Simulation summary

| crystal | symmetry | method | calculated E_gap [eV] |
|---|---|---|---|
| hexagonal LiZnSb | P63mc | HSE06 | 1.03 |